Computed values

As2S3 [P2_1/m, #11] by r²SCANh -> optical reflectivity at a wavelength of 589 nm 50.94 %, index of refraction at 193 nm 1.386, imaginary refractive index (193 nm) 2.060; vs experiment: As2S3 (amorphous): refractive index = 2.38 (at 12000 nm)
IrGe [Pnma, #62], P = 6 GPa by r²SCAN -> optical reflectivity at a wavelength of 589 nm 40.51 %, index of refraction at 589 nm 3.545, imaginary refractive index (589 nm) 1.783, index of refraction at 193 nm 2.577, imaginary refractive index (193 nm) 2.419
Nb2Co3Zn2 [R-3m, #166], ferromagnetic order by PBEsol -> optical reflectivity at a wavelength of 589 nm 51.10 %, index of refraction at 589 nm 3.987, imaginary refractive index (589 nm) 2.782, index of refraction at 193 nm 1.099, imaginary refractive index (193 nm) 2.420
UNi2Si2 [I4/mmm, #139] by r²SCAN (remark: doubtful) -> optical reflectivity at a wavelength of 589 nm 47.72 %, index of refraction at 589 nm 2.768, imaginary refractive index (589 nm) 2.642, index of refraction at 193 nm 2.353, imaginary refractive index (193 nm) 2.007
Na2Hg2GeSn [P-6m2, #187] by AM05 -> optical reflectivity at a wavelength of 589 nm 62.69 %, index of refraction at 589 nm 3.635, imaginary refractive index (589 nm) 4.181, index of refraction at 193 nm 0.615, imaginary refractive index (193 nm) 1.567
Pb2MgSnS4 [Pmm2, #25], cell parameters taken from Pb2CdSnS4 by r²SCAN -> optical reflectivity at a wavelength of 589 nm 40.12 %, index of refraction at 589 nm 4.106, imaginary refractive index (589 nm) 1.165, index of refraction at 193 nm 1.312, imaginary refractive index (193 nm) 1.642
Pd5PbSb [P4/mmm, #123] by LDA -> optical reflectivity at a wavelength of 589 nm 65.66 %, imaginary refractive index (589 nm) 4.098, index of refraction at 193 nm 1.446, imaginary refractive index (193 nm) 1.768
Sn2BiAsSe2S3 [Cm, #8] by LDA -> optical reflectivity at a wavelength of 589 nm 57.47 %, index of refraction at 589 nm 3.700, index of refraction at 193 nm 1.113, imaginary refractive index (193 nm) 1.740
PbGe2Si5 [Pmm2] by r²SCAN+rVV10 -> optical reflectivity at a wavelength of 589 nm 43.27 %, imaginary refractive index (589 nm) 0.845, index of refraction at 193 nm 0.875, imaginary refractive index (193 nm) 2.659
RhCo3Ag3Au [P-4m2, #115] by r²SCAN (remark: doubtful: it relaxed to a cell whose proportions differ from the given one's by over 8%) -> optical reflectivity at a wavelength of 589 nm 63.42 %, index of refraction at 589 nm 2.123, imaginary refractive index (589 nm) 3.669, index of refraction at 193 nm 1.274, imaginary refractive index (193 nm) 1.564
cubic PbTiO3 [Pm-3m] by G0W0+BSE -> optical reflectivity at a wavelength of 589 nm 22.65 %, index of refraction at 589 nm 2.816; vs experiment: PbTiO3 (tetragonal, P4mm): refractive index = 2.75 (at 589 nm)
Au3Sn [I4/mmm, #139] by r²SCAN -> optical reflectivity at a wavelength of 589 nm 76.00 %, index of refraction at 589 nm 2.010, imaginary refractive index (589 nm) 4.943, imaginary refractive index (193 nm) 1.842
Zr4MoCo [I422], on the lattice of Zr4FeCo by r²SCAN -> optical reflectivity at a wavelength of 589 nm 62.33 %, index of refraction at 589 nm 3.578, imaginary refractive index (589 nm) 4.128, index of refraction at 193 nm 1.317, imaginary refractive index (193 nm) 2.531
Zr3In [P6_3/mmc, #194] by MS1 -> optical reflectivity at a wavelength of 589 nm 54.90 %, index of refraction at 589 nm 3.194, imaginary refractive index (589 nm) 3.276, index of refraction at 193 nm 1.772, imaginary refractive index (193 nm) 2.221
AlAsSiS [P3m1, #156], biaxially strained by +0.5% in the (0001) plane by HSE06+BSE -> optical reflectivity at a wavelength of 589 nm 26.84 %, index of refraction at 589 nm 3.150
Zr3Ni3Al2Ga [Amm2], on the lattice of Zr3Pt3Al2Ga by PBEsol -> optical reflectivity at a wavelength of 589 nm 58.40 %, index of refraction at 589 nm 3.375, imaginary refractive index (589 nm) 3.649, index of refraction at 193 nm 1.458, imaginary refractive index (193 nm) 2.321
Zr6InSi [P-6m2, #187] by mTASK (remark: doubtful: the run may have ended in a false, metastable or unconverged electronic or spin state) -> optical reflectivity at a wavelength of 589 nm 52.38 %, index of refraction at 589 nm 3.131, imaginary refractive index (589 nm) 3.039, index of refraction at 193 nm 1.885, imaginary refractive index (193 nm) 2.166
MoCuAl2 [P4/mmm], -2.4% biaxial strain in the (100) plane by r²SCAN -> optical reflectivity at a wavelength of 589 nm 43.86 %, index of refraction at 589 nm 3.261, imaginary refractive index (589 nm) 2.253, index of refraction at 193 nm 2.466, imaginary refractive index (193 nm) 2.415
La5As4Bi [I4/mmm] by r²SCAN -> optical reflectivity at a wavelength of 589 nm 33.21 %, index of refraction at 589 nm 3.175, imaginary refractive index (589 nm) 1.259, index of refraction at 193 nm 1.392, imaginary refractive index (193 nm) 2.360
Nb3MoRu2 [P4/mmm, #123], uniaxial strain ∥ [001]: +0.75% by r²SCAN -> optical reflectivity at a wavelength of 589 nm 64.40 %, index of refraction at 589 nm 4.426, imaginary refractive index (589 nm) 4.505, index of refraction at 193 nm 0.984, imaginary refractive index (193 nm) 3.127
Ta4FeP [P4/mcc, #124] by SOGGA -> optical reflectivity at a wavelength of 589 nm 55.74 %, index of refraction at 589 nm 4.427, imaginary refractive index (589 nm) 3.249, index of refraction at 193 nm 2.029, imaginary refractive index (193 nm) 2.594
SnTe [F-43m] by LDA -> optical reflectivity at a wavelength of 589 nm 30.87 %, index of refraction at 589 nm 3.165, imaginary refractive index (589 nm) 0.983, index of refraction at 193 nm 0.976, imaginary refractive index (193 nm) 1.566; vs experiment: SnTe (Fm-3m): refractive index = 6.5
Cd5S4Se [I4/m], -2% uniaxial strain along [001] by PBEsol -> optical reflectivity at a wavelength of 589 nm 32.18 %, index of refraction at 589 nm 3.610, imaginary refractive index (589 nm) 0.195, index of refraction at 193 nm 1.426, imaginary refractive index (193 nm) 2.018
Y2Zn17 [R-3m, #166], biaxially strained by +2.4% in the (0001) plane by BEEF-vdW -> optical reflectivity at a wavelength of 589 nm 72.19 %, index of refraction at 589 nm 3.180, index of refraction at 193 nm 0.275, imaginary refractive index (193 nm) 1.929